First-principles data

According to LDA, V8Ni(100) (I4/mmm) (17.4-Å-thick slab) (remark: doubtful: it includes the strain energy of another functional's geometry) has a surface energy of 3.6 J/m².
At the optB88-vdW level, the (100) surface of CuAsSe (Pnma) (11.6 Å film) (remark: doubtful: it includes the strain energy of another functional's geometry) shows a surface energy of 0.5 J/m².
According to r2SCAN, Hf3Se(110) (Cmcm) (10.1-Å-thick slab) has a surface energy of 1.8 J/m².
At the r²SCAN+rVV10 level, ordered Cd0.6Zn0.4S0.6Se0.4(100) (Imm2) (8.1-Å-thick slab) (remark: doubtful: it includes the strain energy of another functional's geometry) shows a surface energy of 0.5 J/m².